Computed values

Crystal  Symmetry  Case  Method  Remark  Result
IrO₂(100) on Cu₃NbS₄(110)  -  -  r2SCAN+rVV10 with HSE06 band edges  this method failed a lab check: a barrier's change between two metals on one substrate  electron barrier 1.39 eV; hole barrier 1.19 eV
Ba₂ZnN₂(110)/trigonal SiO₂(101̄0) junction  -  -  r2SCAN+rVV10  -  shortest distance across 1.67 Å
CF on BiClTe  -  -  HSE06 with r2SCAN's spin-orbit shift  -  theoretical lower sheet's gap 1.54 eV; theoretical upper sheet's gap 4.91 eV
cubic LaAlO₃(110)/CuGaS₂(101) junction, fit 2  -  -  r2SCAN+rVV10  -  work of separation 1.20 J/m²; shortest distance across 1.88 Å; interface dipole -1.30 eV
Al₃Zn/HfO₂ interface  -  -  r²SCAN  a learned potential made the glass; this method failed a lab check: effective work function on HfO₂  effective work function 3.50 eV
HfB₂(101̄1)/ScAuSn(110) junction  -  -  r2SCAN+rVV10  -  shortest distance across 2.41 Å; interface dipole 0.0836 eV
RbNdS₂(0001)/Ge(110) heterostructure  -  -  r2SCAN+rVV10 with HSE06 band edges  4f levels left out  valence offset (film less substrate) -0.437 eV; conduction offset (film less substrate) 1.97 eV
B1 C4 Cu1 N4  P4̄3m  -  r²SCAN  -  net moment 0.0 μB/atom
CaMg₂Bi₂(101̄1)/AgInTe₂(001) junction  -  -  r2SCAN+rVV10  -  work of separation 0.437 J/m²; shortest distance across 2.80 Å; interface dipole -1.61 eV
SrRuO₃(010)/perovskite CaSnO₃(010) junction  -  -  r2SCAN+rVV10  -  shortest distance across 1.97 Å; interface dipole 1.53 eV
Sc7 Si2 Te2  Imm2  -  r²SCAN  -  net moment 0.0 μB/atom
CdAs₂(100)/trigonal La₂O₃(011̄1) junction  -  -  r2SCAN+rVV10  -  work of separation 0.599 J/m²; shortest distance across 2.19 Å; interface dipole 1.60 eV
FeRh(100) on Te(101̄0)  -  -  r2SCAN+rVV10 with HSE06 band edges  this method failed a lab check: a barrier's change between two metals on one substrate  electron barrier 0.361 eV; hole barrier 0.0507 eV
WSi₂N₄/PtSeS heterobilayer  -  -  r2SCAN+rVV10 with HSE06 band edges  this method failed a lab check: barrier for holes  hole barrier from the lower sheet into the upper -1.01 eV
Cmc21 K2S3(110) on Pbca ZnSb(001)  -  -  r2SCAN+rVV10  -  work of separation 0.414 J/m²; shortest distance across 2.42 Å; interface dipole -1.44 eV
film of Mo(110) on TiO₂(110) (rutile structure)  -  -  r2SCAN+rVV10  -  spacing 1.37 Å
SrBi₂O₄(100)/GdAlO₃(001) heterostructure  -  -  r2SCAN+rVV10 with HSE06 band edges  4f levels left out  valence offset (film less substrate) 1.02 eV; conduction offset (film less substrate) -2.28 eV
ordered Hf₀.₅Ti₀.₅N  R3̄m  temperature: 1600  PET-MAD  -  difference between the largest and the smallest expansion along the cell's axes, from 300 K to 1600 K, in dynamics under a universal potential 1.4 10⁻⁶/K
Pm-3m ZrRh3(100) on C2/m Al2O3(100)  -  -  r2SCAN+rVV10  -  shortest distance across 2.25 Å; interface dipole 1.48 eV
Dy3FeGe3  C2/m  -  r2SCAN+rVV10  the crystal is unstable  energy given off on taking up solid Mg 0.63 eV per Mg atom
Co₂MnAl(100)/KZnF₃(100) junction  -  -  r2SCAN+rVV10  this method failed a lab check: work of separation  work of separation 1.78 J/m²
Fm-3m BaO(100) on I4/mmm Sr2ZnN2(110), fit 3  -  -  r2SCAN+rVV10  -  work of separation 0.544 J/m²; shortest distance across 2.72 Å; interface dipole -1.22 eV
Ti₅Si₃(101̄0)/VN(100) junction  -  -  r2SCAN+rVV10  -  work of separation 3.69 J/m²; shortest distance across 1.94 Å; contact potential -0.0730 eV
R-3 In6WO12(11-20) on I4/mmm Cs2HgO2(001)  -  -  r2SCAN+rVV10  -  work of separation 0.863 J/m²; shortest distance across 2.10 Å; interface dipole 2.82 eV